{"compound": "Hf6MnVN2", "space_group": "Amm2", "method": "r2SCAN+rVV10", "remark": "doubtful: the cell and its end members may not have kept one structure", "energy of mixing from Hf3MnN and Hf3VN in the Cmcm structure [meV/atom]": -66.50}